Simulation summary

aqueous conversion of [Sc(SO4)(H2O)5]⁺ (pentagonal bipyramidal, singlet, ligand bound by 2 sulfuryl O) to [Sc(SO4)(H2O)6]⁺ (capped trigonal prismatic, singlet, ligand bound by 1 sulfuryl O), balanced by liquid water; ligand, in any protonation state: sulfate
functional: PBE0-D3(BJ)/SMD//B3LYP-D4 with no outer waters
remark: not checked against measurements
standard Gibbs energy change at 25 °C: 13.7 kJ/mol

the aqueous conversion of [MoO2(C6H4NO2)(OH)(H2O)] (distorted octahedral, singlet, ligand bound by 1 carboxyl O and 1 ring N) to [MoO2(C6H4NO2)(OH)] (trigonal bipyramidal, singlet, ligand bound by 1 carboxyl O and 1 ring N), balanced by liquid water; ligand, in any protonation state: picolinate
functional: ωB97M-V/SMD//B3LYP-D4 with no outer waters
remark: not checked against measurements
standard Gibbs energy change at 25 °C: 12.2 kJ/mol

aqueous conversion of [Ce(HO2)(OH)(H2O)5]⁺ (distorted dodecahedral, doublet, ligand bound by 1 O and 1 OH, protonated at coordinated O) to [Ce(HO2)(OH)(H2O)3]⁺ (trigonal prismatic, doublet, ligand bound by 1 O and 1 OH, protonated at coordinated O), balanced by liquid water; ligand, in any protonation state: peroxide
functional: LC-ωPBE-D3(BJ)/SMD//B3LYP-D4 with no outer waters
remark: not checked against measurements
standard Gibbs energy change at 25 °C: -10.0 kJ/mol

the aqueous conversion of [CuF3(H2O)3]⁻ (octahedral, doublet) to [CuF3(H2O)2]⁻ (trigonal bipyramidal, doublet), balanced by liquid water
functional: ωB97M-V/SMD//B3LYP-D4 with 12 explicit outer waters and a learned potential's vibrations
remark: not checked against measurements; unsure by about 10 kJ/mol
standard Gibbs energy change at 25 °C: 1.0 kJ/mol

aqueous conversion of [BiF2(H2O)5]⁺ (distorted pentagonal bipyramidal, singlet) to [BiF2(H2O)4]⁺ (octahedral, singlet), H₂O(l) used to balance the equation
functional: r2SCAN-D4/SMD//B3LYP-D4 with no outer waters
remark: not checked against measurements
standard Gibbs energy change at 25 °C: 3.0 kJ/mol

aqueous conversion of [Al(C6H8N3O2)(H2O)3]²⁺ (octahedral, singlet, ligand bound by 1 amine N, 1 carboxyl O and 1 ring N, protonated at ring N) to [Al(C6H10N3O2)(OH)2(H2O)3]²⁺ (octahedral, singlet, ligand bound by 1 carboxyl O, protonated at amine N and ring N ×2), balanced by liquid water; ligand, in any protonation state: L-histidinate
functional: ωB97M-V/SMD//B3LYP-D4 with 12 explicit outer waters and a learned potential's vibrations
remark: not checked against measurements; unsure by about 10 kJ/mol
standard Gibbs energy change at 25 °C: 30.0 kJ/mol

aqueous conversion of [VO2(H2PO4)(OH)]⁻ (tetrahedral, singlet, ligand bound by 1 phosphoryl O, protonated at phosphoryl O ×2) to [VO(HPO4)(OH)2]⁻ (square pyramidal, singlet, ligand bound by 2 phosphoryl O, protonated at phosphoryl O), balanced by liquid water; ligand, in any protonation state: phosphate
functional: LC-ωPBE-D3(BJ)/SMD//B3LYP-D4 with no outer waters
remark: not checked against measurements
standard Gibbs energy change at 25 °C: 13.7 kJ/mol

aqueous conversion of [MoO2(C2H2O4)(C2O4)(OH)]⁻ (distorted octahedral, singlet, ligand bound by 3 carboxyl O, protonated at carboxyl O ×2) to [MoO2(C2HO4)(C2O4)]⁻ (octahedral, singlet, ligand bound by 4 carboxyl O, protonated at carboxyl O), balanced by liquid water; ligand, in any protonation state: oxalate
functional: ωB97M-V/SMD//B3LYP-D4 with no outer waters
remark: not checked against measurements
standard Gibbs energy change at 25 °C: -18.4 kJ/mol

aqueous conversion of [Ni(C2H4NO2)(OH)(H2O)3] (octahedral, triplet, ligand bound by 1 amine N and 1 carboxyl O) to [Ni(C2H4NO2)(OH)(H2O)2] (square pyramidal, triplet, ligand bound by 1 amine N and 1 carboxyl O), balanced by liquid water; ligand, in any protonation state: glycinate
functional: ωB97M-V/SMD//B3LYP-D4 with no outer waters
remark: not checked against measurements
standard Gibbs energy change at 25 °C: 5.9 kJ/mol

aqueous conversion of [Hf(C2O4)(H2O)6]²⁺ (square antiprismatic, singlet, ligand bound by 2 carboxyl O) to [Hf(C2O4)(H2O)5]²⁺ (capped trigonal prismatic, singlet, ligand bound by 2 carboxyl O), balanced by liquid water; ligand, in any protonation state: oxalate
functional: PBE0-D3(BJ)/SMD//B3LYP-D4 with no outer waters
remark: not checked against measurements
standard Gibbs energy change at 25 °C: 5.7 kJ/mol

aqueous conversion of [Ta(SO3)(OH)3(H2O)] (distorted octahedral, singlet, ligand bound by 2 O) to [Ta(SO3)(OH)3(H2O)2] (octahedral, singlet, ligand bound by 1 O), balanced by liquid water; ligand, in any protonation state: sulfite
functional: PBE0-D3(BJ)/SMD//B3LYP-D4 with no outer waters
remark: not checked against measurements
standard Gibbs energy change at 25 °C: 17.7 kJ/mol

the aqueous conversion of [Pb(H2PO4)(H2O)4]⁺ (roughly square pyramidal, singlet, ligand bound by 1 phosphoryl O, protonated at phosphoryl O ×2) to [Pb(H2PO4)(H2O)3]⁺ (seesaw, singlet, ligand bound by 1 phosphoryl O, protonated at phosphoryl O ×2), balanced by liquid water; ligand, in any protonation state: phosphate
functional: LC-ωPBE-D3(BJ)/SMD//B3LYP-D4 with no outer waters
remark: not checked against measurements
standard Gibbs energy change at 25 °C: -6.2 kJ/mol

aqueous conversion of [CeF5(H2O)2]⁻ (pentagonal bipyramidal, singlet) to [CeF5(H2O)]⁻ (octahedral, singlet), H₂O(l) used to balance the equation
functional: ωB97M-V/SMD//B3LYP-D4 with 12 explicit outer waters and a learned potential's vibrations
remark: not checked against measurements; unsure by about 10 kJ/mol
standard Gibbs energy change at 25 °C: 17.0 kJ/mol

aqueous conversion of [Sb(C6H6O7)(OH)] (distorted seesaw, singlet, ligand bound by 1 alcohol O and 2 carboxyl O, protonated at carboxyl O ×2) to [Sb(C6H6O7)(OH)(H2O)] (seesaw, singlet, ligand bound by 1 alcohol O and 1 carboxyl O, protonated at carboxyl O ×2), balanced by liquid water; ligand, in any protonation state: citrate
functional: LC-ωPBE-D3(BJ)/SMD//B3LYP-D4 with no outer waters
remark: not checked against measurements
standard Gibbs energy change at 25 °C: 15.9 kJ/mol

aqueous conversion of [Hf(H3SiO4)2(OH)2(H2O)2] (octahedral, singlet, ligand bound by 2 O, protonated at O ×6) to [Hf(H3SiO4)2(OH)2(H2O)3] (pentagonal bipyramidal, singlet, ligand bound by 2 O, protonated at O ×6), balanced by liquid water; ligand, in any protonation state: silicate
functional: PBE0-D3(BJ)/SMD//B3LYP-D4 with no outer waters
remark: not checked against measurements
standard Gibbs energy change at 25 °C: 28.7 kJ/mol

the aqueous conversion of [Cu(CHO2)(H2O)5]⁺ (octahedral, doublet, ligand bound by 1 carboxyl O) to [Cu(CHO2)(H2O)4]⁺ (square pyramidal, doublet, ligand bound by 1 carboxyl O), balanced by liquid water; ligand, in any protonation state: formate
functional: PBE0-D3(BJ)/SMD//B3LYP-D4 with no outer waters
remark: not checked against measurements
standard Gibbs energy change at 25 °C: -3.3 kJ/mol